First-principles data

DFT (PBEsol) predicts that zirconium monosulfide (space group P4/nmm, no. 129) (ε_biax = +1.6% in the (110) plane, all other strains zero) (remark: doubtful) has an avg. Fermi velocity vF of 4.882 10⁵ m/s.
hybrid DFT (HSE06) gives Au2BaSr (space group P4/mmm, no. 123) (remark: doubtful) an avg. Fermi velocity vF of 5.964 10⁵ m/s.
BLYP gives Ca2CdSr (space group P4mm, no. 99) (remark: doubtful) an avg. Fermi velocity vF of 3.487 10⁵ m/s.
DFT (r2SCAN) gives GaLa2Y (space group P4/mmm, no. 123) (lattice parameters set to La2YSn values) an avg. Fermi velocity vF of 3.005 10⁵ m/s, a Drude plasma energy ħω_p averaged over directions of 3.176 eV, an ab-plane unscreened plasma frequency of 3.264 eV, a c-axis Drude plasma frequency of 2.994 eV, a ρ × λ (directional average) of 18.47 10⁻¹⁶ Ω m² and an in-plane ρ0 × λ (⊥ c) of 18.11 10⁻¹⁶ Ω m².
DFT (PBEsol) predicts that BaCu (space group R-3m) (remark: doubtful) has an avg. Fermi velocity vF of 3.627 10⁵ m/s, a Drude plasma energy ħω_p averaged over directions of 2.929 eV and an ab-plane unscreened plasma frequency of 3.100 eV.
LAK predicts that FePdPt2 (space group P4/mmm, no. 123) (ε_[110] = +0.75%, uniaxial) (remark: doubtful) has an avg. Fermi velocity vF of 4.399 10⁵ m/s and a spin polarization around the Fermi energy of -54.28 %.
r²SCAN+SOC predicts that Cu2IrAg (space group P4/mmm) (remark: doubtful) has an avg. Fermi velocity vF of 4.315 10⁵ m/s.
MS2 gives nickel monophosphide (space group Cmcm, no. 63) an avg. Fermi velocity vF of 6.852 10⁵ m/s.